Calculated properties

GFN1-xTB (tight binding) gives GeSi$_{6}$C$_{7}$ in No. 160 a calculated electronic band gap of 2.2 eV.

DFT (PBEsol) gives Cd4Zn4Te7Se in P3m1 an effective mass of electrons of 0.07 m0.